Computed values

Within scalar-relativistic MP2, an isolated pair of neutral Lu and Bi atoms (lowest electronic state found, relative to the separate atoms) (remark: not checked against measurements; lacks spin-orbit coupling, which matters here) is found to have an interatomic potential at 2 Å of 3.501 eV, an interatomic potential at 2.2 Å of -0.262 eV, an interatomic potential at 2.4 Å of -1.830 eV and an interatomic potential at 2.6 Å of -2.214 eV.

The ligand transfer O* + SOCl2 → O-SOCl* + Cl*, which hands Cl to a top Zr atom (originally bonded to 6 O) on uncovered monoclinic ZrO2 (-111) (simulation cell with a 1.33 nm² cross-section parallel to the surface) was studied in ωB97M-V//r²SCAN+rVV10 (remark: not checked against measurements; the ligand ends on another atom), where its reaction barrier with respect to the adsorbed reactant equals 0.10 eV, its energy of the transition state relative to the isolated reactants equals -1.10 eV, its backward reaction barrier equals 2.40 eV and its highest overall barrier between any state and a later state on the energy profile equals 0.10 eV.

Within r²SCAN, a Ga atom (bonded to 4 O and 1 H; to 4 O without the defect; 2.15 Å from the defect) at interstitial H (charge -1; as H on metal; nearest metals Ga at 1.6 Å, Ga at 2.2 Å, In at 2.2 Å, Ga at 2.8 Å and Zn at 3.0 Å) in a-InGaZnO4 (cooling rate 270 K/ps) (remark: not checked against measurements; a learned potential made the glass; usually not the lowest form at this charge; without the cell's charged background, about 0.2 eV higher per unit of positive charge; with the core hole its sign may differ) is found to have an initial-state Ga 1s core-level shift (CLS) from the mean Ga binding energy in the defect-free film of -0.12 eV and a ΔEB(Ga 1s, initial state) with respect to the same site in the defect-free cell of -0.16 eV.

Within r²SCAN on r²SCAN+rVV10 geometries, a surface O atom (bonded to Si, and to Hf of the adsorbate; 0.3 Å below the adsorbate-free surface's top heavy atom) beside the adsorbed product of the step O-HfCl3* + H2O2 → O-HfCl2(OOH)* + HCl (earlier: HfCl4 binds at O-H and loses Cl as HCl) on hydroxylated α-cristobalite SiO2(101) (single silanols, 4.9 OH/nm²) (coverage = 0.61/nm2) (remark: the product may have lower forms) is found to have a ground-state partial charge on O from Bader analysis of -1.43 e and a final-state partial charge on O from Bader analysis, including the charge of the core hole of -0.82 e.

SnF2(OH)3(H2O)⁻ (aq) (octahedral structure, 2S + 1 = 1) was studied in B3LYP-D4/C-PCM with 12 explicit outer waters, where its Sn–F bond length (avg.) equals 2.056 Å, its mean Sn–O(hydroxo) distance equals 2.037 Å, its average Sn–OH₂ bond length equals 2.196 Å, its H-bond count with outer waters (solute as donor) equals 5 and its number of H-bonds accepted by the solute from the outer waters equals 8.

Within transition-state theory on CCSD(T)//PBE0-D3(BJ), the gas-phase reaction Cd(OMe)2 → CdH(OMe) + HCHO (remark: not checked against measurements) is found to have a base-10 logarithm of the high-pressure limiting rate constant (in s⁻¹) at 200 °C of -3.9, a base-10 logarithm of the high-pressure limiting rate constant (in s⁻¹) at 300 °C of -0.9 and a base-10 logarithm of the high-pressure limiting rate constant (in s⁻¹) at 400 °C of 1.2.

Within ωB97M-V//r²SCAN+rVV10 with a CCSD(T) cluster correction, the etch step (*N)Si(OH)3 + H2O(g) → *NH + Si(OH)4(g) (H2O breaking the last Si-N back bond; once the site has reacted with 2 H2O) on beta-Si3N4 (0001) surface bearing 6.0 NH2 and 6.0 NH per nm² (simulation cell with a 1.50 nm² cross-section parallel to the surface) (remark: not checked against measurements) is found to have a ΔE_ads before reaction (negative if bound) of -0.52 eV, a reaction energy ΔE = E(separated products) − E(separated reactants) of -0.07 eV, a reaction energy to the adsorbed products, referenced to the separated reactants, excluding desorption of -1.23 eV and an E_des of the gaseous product of 1.17 eV.

Within HSE06 ΔSCF on r²SCAN geometries, an O atom (neighbours Zn at 1.98 Å (which has 4 O), Ga at 2.01 Å (5 O), In at 2.14 Å (5 O), In at 2.37 Å (4 O); 2.31 Å from the defect) at an O vacancy holding one H (charge -1; as H on metal; the missing O was bonded to 2 In and 2 Zn; nearest metals In at 1.3 Å, In at 1.7 Å, In at 2.8 Å, Zn at 3.8 Å and Ga at 3.8 Å) in non-crystalline In–Ga–Zn oxide with [In]:[Ga]:[Zn] = 3:1:2 (remark: not checked against measurements; a learned potential made the glass; metals trap two of the electrons, and in HSE06 such forms are almost never as stable as charge +1; without the cell's charged background, about 0.2 eV higher per unit of positive charge) is found to have an oxygen 1s core-level binding energy minus its mean value in the film without defects of -0.90 eV.

Within r²SCAN, an O atom (neighbours In at 2.11 Å (which has 5 O), In at 2.14 Å (5 O), In at 2.14 Å (5 O); 2.38 Å from the defect) at an O vacancy (charge +1; the missing O was bonded to 3 In and 1 Zn; nearest metals Zn at 1.8 Å, In at 2.1 Å, In at 2.2 Å, In at 2.8 Å and Zn at 3.0 Å) in non-crystalline In–Ga–Zn oxide with [In]:[Ga]:[Zn] = 5:1:3 (remark: a learned potential made the glass; it may ionize in a larger cell; this form is never the stable one in HSE06) is found to have a s-like net spin within the atom's PAW radius of 0.007 electrons and a p-projected spin density integrated over the atomic PAW sphere of 0.031 electrons.

A missing Ga atom complexed with substitutional Sn on the Ga site in β-Ga2O3 (C2/m) (energetically preferred configuration in each charge state) was studied in DD-r²SCAN (remark: not checked against measurements), where its lowest principal value of the elastic dipole tensor for q = -2, EF = E_VBM (positive = expansive) equals -0.4 eV, its intermediate principal value of the elastic dipole tensor (positive = expansive) for charge state -2, Fermi level at the VBM equals 7.7 eV and its maximum principal elastic dipole, charge -2, EF − E_VBM = 0 (positive for expansion) equals 18.1 eV.

Within r²SCAN+rVV10 on rev-vdW-DF2 geometries, an ordered monolayer of the aminosilane C14H16F17NSi (O-H* + R-SiMe2(NMe2) → O-SiMe2R* + HNMe2, R = 1H,1H,2H,2H-perfluorodecyl) on α-Al2O3(0001) (hydroxylated, 15.3 μ-OH/nm²) (molecular coverage 2.56 nm⁻², 2 per periodic cell) (remark: not checked against measurements) is found to have a reaction energy per molecule relative to the uncoated surface and gas-phase molecules (negative = favorable) of -1.13 eV.

Within HISS, the F dopant at the O site of amorphous In-Ga-O with cation ratio In:Ga = 1:2 (at an O site originally bonded to Ga at 1.79 Å, Ga at 1.83 Å, Fermi level at the conduction band minimum, against ½F2 and ½O2) (remark: a learned potential made the glass; not checked against measurements; one site in one model) is found to have a defect formation energy E^f[X^q] for q = +1 of -0.13 eV and a defect formation energy E^f[X^q] for q = -1 of -0.81 eV.

Within PBEsol, W at the (10-13)[1-210] symmetric tilt grain boundary in hcp Ru (1.5 at/nm² of solute) (remark: the same calculation in r2SCAN missed its lab check) is found to have a ΔE_seg of the lowest-energy segregation site vs. the most stable bulk Ru site (negative = favourable) of -0.31 eV.

Within RPBE//r²SCAN+rVV10, the reaction BCl3(g) → BCl2* + Cl* (dissociative adsorption) at two neighbouring rebonded atoms at a step's foot (bare Si and bare Si) on Si(001)-(2×1) with SB steps having rebonded edges and H passivation away from the reaction site (cell cross-section 4.73 nm² parallel to the surface) (remark: not checked against measurements) is found to have a reaction energy relative to the separated reactants of -1.94 eV.

Within PBEsol, nickel replacing aluminum at the pure edge (1/2)⟨110⟩ dislocation in cubic Al (Fm-3m) (Burgers vector b = 1/2⟨110⟩, ξ = ⟨112⟩, glide on (111), linear defect density of 1 per 9.8 Å) is found to have a dNN(Ni) at the dislocation core of 2.54 Å, a Löwdin atomic charge of Ni at the dislocation core of 0.60 e, a separation between the most favourable binding site and the centre of the dislocation core of 3.7 Å and an excess Voronoi volume of its most stable site in the clean dislocation core of -2.0 %.

the aqueous cleavage of the Si-C bond of Si(OH)3-CH2SiH3 (a cluster model of SiC or SiCO) by water (2 further explicit waters, in pure water, direct path with no adduct) was studied in r²SCAN-D4/SMD//B3LYP-D4 (remark: this method missed its lab check; the change with temperature is unreliable), where its log10 of the per-bond transition state theory rate in s⁻¹ at 80 °C in pure H2O equals -14.1 and its log10 of the per-bond transition state theory rate in s⁻¹ at 160 °C in pure H2O equals -10.8.

Within r²SCAN ΔSCF on r²SCAN+rVV10 geometries, a C atom (bonded to H, N and C; one of 2 alike) of intact adsorbed pyridine on hydroxyl-covered monoclinic HfO2(-111) with OH densities of 2.3 nm⁻² (terminal) and 2.3 nm⁻² (bridging) (coverage = 0.76/nm2) (remark: its lab check passed, but had no case like this) is found to have a C 1s core-electron binding energy (CEBE) from the adsorbate-free substrate's vacuum level on a scale anchored to one measured line of 291.36 eV.

Zn solute atom at an Cu lattice site, coherent TB on (111), in cubic Cu (Fm-3m) was studied in r²SCAN (remark: this method missed its lab check), where its Δγ per 1% of sites (dilute random solution estimate) equals -1.1 mJ/m².

Within RPBE ΔSCF on r²SCAN+rVV10 geometries, a Cl atom (bonded to 3 Mo of the surface) of the adsorbed product of the step SiCl4 → SiCl3* + Cl* on clean (110) surface of molybdenum (coverage = 0.89/nm2) (remark: not checked against measurements; the product may have lower forms) is found to have a Cl 2p3/2 binding energy shift relative to Cl bonded to Si in gas-phase SiCl4 (work function of the adsorbate-free surface added) of -2.75 eV.

AlH(CH3)2 adsorbed on Al-terminated θ-CuAl2(001) precovered with 2.2 acac per nm² (1.83 nm² cell, acac: acetylacetonate) was studied in optB88-vdW//rev-vdW-DF2 (remark: the same calculation in rev-vdW-DF2 missed its lab check on clean surfaces; the surface itself rearranges; the layer rearranges into a lower form than its reference; the clean surface's cell may differ in width), where its change in adsorption energy relative to the clean surface (positive = weaker binding) equals 0.11 eV.

the product complex of the gas-phase protolysis CoCp2 + HCOOH → Co(HCOO)Cp + CpH (doublet) was studied in r²SCAN-D4//ωB97X-D3(BJ) (remark: not checked against measurements), where its H − H(separated reactants) at 298 K equals -3.8 kJ mol⁻¹.

The reaction Ru(acac)2(CO)2 → Ru(acac)2(CO)* + CO* (with further changes of bonds; Ru(acac)2(CO)2 = bis(acetylacetonato)dicarbonylruthenium) on pristine C54-TiSi2(001) (1.57 nm² supercell, gas pressure 10 Pa) was studied in transition-state theory on optB88-vdW//r²SCAN+rVV10 (remark: r2SCAN+rVV10 missed its lab check on sticking probabilities; a lower path may exist; a lower, reacted state exists; includes a rearrangement of the surface; other bonds change too; the adsorbed molecule has a nearly broken bond; the product can fall back, so it assumes a further step that takes 1 s; the slab has a lower form; with estimated vibrations), where its log10 of the net turnover frequency in s⁻¹ at 150 °C, neglecting competing reactions equals -14.5, its log10 of the net turnover frequency in s⁻¹ at 250 °C, neglecting competing reactions equals -11.5, its log10 of the net turnover frequency in s⁻¹ at 350 °C, neglecting competing reactions equals -9.6 and its log10 of the net turnover frequency in s⁻¹ at 450 °C, neglecting competing reactions equals -8.2.

Within RPBE//rev-vdW-DF2, the reaction W((CH3)3CN)2* + O* → W(CH3C(CH2)(CH3)N)((CH3)3CN)* + OH* on W(110) (remark: this method puts whole depositions too far uphill; a ligand is bound by another atom than usual) is found to have a ΔE of reaction with adsorbates at infinite separation of 1.35 eV.

Substitutional Zn on the Al site in yttrium aluminum garnet (Y3Al5O12) (Wyckoff 24d, CN = 4 (O), d_avg = 1.77 Å) was studied in HSE06, where its nearest-neighbour distance dNN of Zn (neighbour: O), charge +3 equals 1.78 Å, its off-center displacement of Zn (charge state +3) equals 1.41 Å, its nearest-neighbour distance dNN of Zn (neighbour: O), charge +2 equals 1.78 Å, its off-center displacement of Zn (charge state +2) equals 1.02 Å, its nearest-neighbour distance dNN of Zn (neighbour: O), charge -1 equals 1.93 Å and its off-center displacement of Zn (charge state -1) equals 0.00 Å.